thortveitite-type indium disilicate was studied in HSE06 with independent particles, at long wavelengths, where its HSE06 independent-particle birefringence in the long-wavelength limit equals 0.059 and its long-wavelength refractive index (HSE06-IPA) equals 1.72. magnesium chromate (MgCrO₄) [Cmcm] was studied in HSE06 with independent particles, at long wavelengths, where its HSE06 independent-particle birefringence in the long-wavelength limit equals 0.028 and its long-wavelength refractive index (HSE06-IPA) equals 2.05.